{"compound": "(001)-oriented ordered Zr0.5Ti0.5O2 surface", "space_group": "No. 12", "system": "7.2 Å film", "method": "hybrid DFT (HSE06)", "E_vac − E_CBM [eV]": 2.73}
{"compound": "Rh2MoZr3", "space_group": "No. 123", "system": "neutral Mo_Zr defect (8-fold site), 24-atom cell, from the pure elements", "method": "SCAN", "remark": "doubtful: it includes the strain energy of another functional's geometry", "defect formation enthalpy ΔHf [eV]": 3.17}
{"compound": "ordered Cs0.6Rb0.4I", "space_group": "No. 12", "method": "PET-MAD-S 1.6 (machine-learned potential)", "ΔEf [eV per atom]": -1.88}
{"compound": "CaB2S4", "space_group": "No. 9", "system": "neutral V_B defect (3-fold site), 42-atom cell", "method": "r²SCAN+D4", "remark": "doubtful: the result may have an error that comes from the set-up or the analysis", "largest atomic spin magnetic moment [μ_B]": 0.274}